Simulation summary

We ran HSEsol on CsKZrF<sub>6</sub> in P312, no. 149 (-4.5% (10-10) biaxial strain, out-of-plane dimension fixed) and found that its theoretical minimum vertical band gap is 9.064 eV.